compound & case & method & remark & result \\
\hline
amorphous In-Ga-Zn oxide (In:Ga:Zn = 1:4:1) & Ga atom (bonded to 4 O; 3.90 Å from the defect) at an O vacancy holding two H (charge +2; as one H on metal and a hydroxyl; the missing O was bonded to 3 Ga and 1 Zn; nearest metals Ga at 1.8 Å, Ga at 2.0 Å, Ga at 2.4 Å, Zn at 2.7 Å and Ga at 3.5 Å) & LAK on r2SCAN geometries & such values missed their lab check; a learned potential made the glass & ⁷¹Ga C_Q 7.5 MHz \\
amorphous In-Ga-O with In:Ga = 1:5 & Ga atom (bonded to 5 O; to 4 O without the defect; 2.54 Å from the defect) at interstitial H (charge -1; as a hydroxyl; nearest metals Ga at 2.3 Å, Ga at 2.5 Å, Ga at 2.6 Å, Ga at 2.7 Å and Ga at 2.9 Å) & LAK on r2SCAN geometries & such values missed their lab check; a learned potential made the glass; metals trap two of the electrons, and in HSE06 such forms are almost never as stable as charge +1; includes a lasting rearrangement of the glass & ⁷¹Ga C_Q 15.7 MHz \\
amorphous In-Ga-O with In:Ga = 1:2 & Ga atom (bonded to 4 O; 3.23 Å from the defect) at an O vacancy holding one H (charge +1; as H on metal; the missing O was bonded to 2 In and 2 Ga; nearest metals Ga at 1.9 Å, In at 2.1 Å, In at 2.3 Å, Ga at 2.5 Å and Ga at 3.7 Å) & DFT (r2SCAN) & such values missed their lab check; a learned potential made the glass; the structure isn't a minimum in HSE06 & ⁷¹Ga C_Q 13.2 MHz; electric field gradient asymmetry parameter 0.69 \\
amorphous Ga-Zn oxide (Ga:Zn = 5:1) & Ga atom (bonded to 4 O at 1.83 to 1.91 Å), defect-free, quenched sample 6 & HSE06 on r2SCAN geometries & such values missed their lab check; a learned potential made the glass & ⁷¹Ga C_Q -19.5 MHz \\
amorphous Ga-Zn-O with Ga:Zn = 2:1 & Ga atom (neighbours O at 1.84, 1.86 and 1.86 Å; H at 1.66 Å; nearest metal Zn at 2.73 Å; 1.66 Å from the defect) at an O vacancy holding one H (charge +1; as H on metal; the missing O was bonded to 3 Ga; nearest metals Ga at 1.8 Å, Ga at 1.9 Å, Ga at 2.9 Å, Ga at 3.5 Å and Zn at 3.5 Å) & DFT (r2SCAN) & such values missed their lab check; a learned potential made the glass & ⁷¹Ga C_Q -9.5 MHz; electric field gradient asymmetry parameter 0.70 \\
amorphous phase of In-Ga-Zn-O with 1:3:6 cation stoichiometry & Ga atom (bonded to 5 O; to 4 O without the defect; 2.64 Å from the defect) at interstitial H (charge -1; as a hydroxyl; nearest metals Zn at 2.6 Å, Zn at 2.6 Å, Zn at 2.6 Å, Ga at 2.6 Å and Zn at 2.8 Å) & DFT (r2SCAN) & such values missed their lab check; a learned potential made the glass; it may ionize in a larger cell; metals trap two of the electrons, and in HSE06 such forms are almost never as stable as charge +1; includes a lasting rearrangement of the glass & ⁷¹Ga C_Q 10.9 MHz; electric field gradient asymmetry parameter 0.89 \\
amorphous phase of In-Ga-Zn-O with 3:2:1 cation stoichiometry & Ga atom (bonded to 4 O; 3.48 Å from the defect) at an O vacancy (charge 0; the missing O was bonded to 1 In, 1 Ga and 1 Zn; nearest metals Zn at 1.5 Å, Ga at 1.7 Å, In at 2.5 Å, In at 3.1 Å and Ga at 3.4 Å) & LAK on r2SCAN geometries & such values missed their lab check; a learned potential made the glass; the sign means little, as η is near 1 & ⁷¹Ga C_Q -22.9 MHz \\
amorphous Ga2O3 & Ga atom (bonded to 4 O; to 5 O without the defect; 2.20 Å from the defect) at an O vacancy holding two H (charge +2; as one H on metal and a hydroxyl; the missing O was bonded to 3 Ga; nearest metals Ga at 1.8 Å, Ga at 1.8 Å, Ga at 2.3 Å, Ga at 2.9 Å and Ga at 3.3 Å) & DFT (r2SCAN) & such values missed their lab check; a learned potential made the glass & ⁷¹Ga C_Q 14.5 MHz; electric field gradient asymmetry parameter 0.76 \\
amorphous In-Ga-Zn oxide (In:Ga:Zn = 2:3:1) & Ga atom (bonded to 4 O; 1.84 Å from the defect) at an O vacancy with one H 5.5 Å away (charge +1; as H on metal; the missing O was bonded to 1 In and 2 Ga; the metals nearest to the vacant site are Ga at 1.8 Å, Ga at 2.1 Å, In at 2.3 Å, Ga at 2.8 Å and Ga at 3.3 Å) & DFT (r2SCAN) & such values missed their lab check; a learned potential made the glass & ⁷¹Ga C_Q 23.4 MHz; electric field gradient asymmetry parameter 0.84 \\
amorphous In-Ga oxide (In:Ga = 2:1) & Ga atom (neighbours O at 1.85, 1.89 and 1.94 Å; H at 1.58 Å; nearest metal In at 3.22 Å; 1.58 Å from the defect) at an O vacancy holding one H (charge +1; as H on metal; the missing O was bonded to 1 In and 2 Ga; nearest metals Ga at 1.9 Å, Ga at 2.5 Å, In at 2.6 Å, In at 2.9 Å and Ga at 3.6 Å) & DFT (r2SCAN) & such values missed their lab check; a learned potential made the glass & ⁷¹Ga C_Q -24.6 MHz; electric field gradient asymmetry parameter 0.83 \\